Computed values

Compound  Space group  Case  Theory  Remark  Result
Si(001)/SiO₂/HfO₂ stack  -  Si atom (bonded to 3 O at 1.66 to 1.67 Å and 1 Hf at 3.08 Å; 1.4 Å from the defect's centre; 2.6 Å into the amorphous SiO2 from the Si/SiO2 interface at the channel's lower face) at an O vacancy (charge 0; 2.6 Å into the amorphous SiO2 from the SiO2/HfO2 interface nearest the channel's lower face) in a stack  HSE06 ΔSCF  atoms' shifts narrowly missed their lab check; one small model of the interface; the frozen core made Si's shifts 12% too large in test molecules  core-level Si 2p binding-energy shift (relative to the same atom without the defect) -1.39 eV
cubic yttrium(III) oxide  #206  Si substituting for Y next to an O vacancy (Si_Y–V_O), charge -3, on the Y site with 6 O at 2.25 to 2.33 Å, atom: Si with 1 O at 1.77 Å and 4 Y at 2.82 to 2.99 Å, part of the defect  r2SCAN ΔSCF  such values missed their lab check; the frozen core may make Si's shifts 10 to 20% too large  core-level Si 2p binding-energy shift (relative to Si on Y's site at charge +1) -5.27 eV; initial-state part of the Si 2p shift (relative to Si on Y's site at charge +1) -3.75 eV; final-state (screening) part of the Si 2p shift (relative to Si on Y's site at charge +1) -1.52 eV